Simulation summary

* ordered Mg0.5Zn0.5O (Pmc21, #26), Ar in an interstitial position, chemically ordered alloy: r²SCAN shortest Ar–Mg bond length, q = 0 2.22 Å
* NF3 adsorbed on hydroxylated monoclinic HfO2(001), with 7.6 bridging OH per nm², coverage 0.95 per nm², reacted: split into NO (with O from the surface, on O) and 3 × F (on Hf), 3 F-N bonds opened: r2SCAN+rVV10 (remark: not checked against measurements; other products may be lower) adsorption energy with surface reaction, referenced to the gas-phase molecule (exothermic negative) -5.73 eV